First-principles data

With r2SCAN meta-GGA, we obtain for ZrNi$_{12}$In$_{3}$ (space group No. 123) an average Bader volume of Zr of 11.9 Å^3, an average Bader volume of Ni of 12.4 Å^3 and an average Bader volume of In of 14.1 Å^3.
With r2SCAN meta-GGA, we obtain for Hf$_{2}$ZrIrAu$_{2}$Ga$_{3}$ (space group No. 38) a bulk resistivity times mean free path along the axis where the product is largest of 63.4 ×10⁻¹⁶ Ω m².
Calculations on PuNbO$_{6}$ (space group No. 148) with r2SCAN+U yield an average Pu Bader charge of 2.88 e, an average Nb Bader charge of 2.92 e and an average O Bader charge of -0.97 e.
With r2SCAN meta-GGA, we obtain for CuF3 (space group R-3c) an average Cu Bader charge of 1.79 e and an average F Bader charge of -0.60 e.
Calculations on ZrVSi$_{2}$O$_{7}$ (space group No. 5) with r2SCAN+U yield an effective electron mass at 12° to the c direction of 2.3 m₀, a m$_{e}$* at 12° from the (100) plane normal of 3.9 m₀ and an electron mass parallel to the b-axis of 6.0 m₀.
Calculations on C8H22I6N2Sn2 (space group C2/c) with HSE06 hybrid DFT yield a theoretical band gap E$_{g}$ of 2.98 eV.
With r2SCAN+rVV10, we obtain for C$_{13}$H$_{15}$NO$_{6}$ (space group No. 2) an E(VB) − E(VB−1) of 0.00 eV.
With r2SCAN meta-GGA, we obtain for Li$_{3}$Sc$_{2}$PuS$_{6}$ (space group No. 12) an atomic volume of 19.1 A^3/atom.